{"compound": "FrPb2Ta3O10", "space_group": "Amm2", "method": "r²SCAN, averaged at 300 K", "average hole effective mass [m₀]": 0.90}
{"compound": "ordered AgBr0.25Cl0.75", "space_group": "Pm-3m, #221", "method": "r²SCAN, averaged at 300 K", "average hole effective mass [m₀]": 0.778}
{"compound": "Pb2LuSbO6", "space_group": "R3, #146", "method": "r²SCAN, averaged at 300 K", "average hole effective mass [m₀]": 1.64}
{"compound": "Pb2HfTiO6", "space_group": "P4mm, #99", "method": "r²SCAN, averaged at 300 K", "average hole effective mass [m₀]": 0.61}
{"compound": "Sr3SnSeS3", "space_group": "Cm, #8", "method": "a calculation of effective masses (r²SCAN on HSE06's structure, without spin-orbit coupling)", "average hole effective mass [m₀]": 0.24, "electron DOS mass [m₀]": 1.01, "electron effective mass in the lightest direction [m₀]": 0.09, "heaviest principal electron mass [m₀]": 24.98, "vertical energy gap from the conduction band edge to the next band up [eV]": 0.36, "density of states effective mass of holes m_dh [m₀]": 0.71}
{"compound": "ordered Ba0.5Sr0.5O", "space_group": "R-3m, #166", "method": "r²SCAN, averaged at 300 K", "average hole effective mass [m₀]": 1.94}
{"compound": "SmBiO2S", "space_group": "P3m1, #156", "method": "r²SCAN, averaged at 300 K", "average hole effective mass [m₀]": 0.82}
{"compound": "RbCaSb", "space_group": "P4/nmm, #129", "method": "r²SCAN, averaged at 300 K", "average hole effective mass [m₀]": 3.14}
{"compound": "CuBS2", "space_group": "I-42d, #122", "method": "r²SCAN+rVV10, averaged at 300 K", "average hole effective mass [m₀]": 0.94}
{"compound": "pyrochlore calcium pyroniobate", "method": "r²SCAN, averaged at 300 K", "average hole effective mass [m₀]": 2.78}
{"compound": "AcSI", "space_group": "P4/nmm", "method": "r²SCAN, averaged at 300 K", "average hole effective mass [m₀]": 1.12}
{"compound": "Ag2Cd5In4Se12", "space_group": "I-4", "method": "r²SCAN+rVV10, averaged at 300 K", "average hole effective mass [m₀]": 0.95}